{"compound": "Pd₂Cu₇", "space_group": "#162", "system": "(11-20) slab, t_film = 9.0 Å", "method": "r2SCAN meta-GGA", "DOS near EF (about ±0.2 eV) [states/eV per atom]": 0.333}